Simulation summary

We ran PBE on 4H diamond (C) [P63/mmc] and found that its relative energy (diamond lattice taken as zero) is 9.25 meV/atom. When R8 Si [R-3] is calculated with PBEsol, the relative energy (diamond lattice taken as zero) is 114.8 meV/atom. We ran MACE-MPA-0 (machine-learned potential) on BC8 tin and found that its relative energy (diamond lattice taken as zero) is 30.02 meV/atom.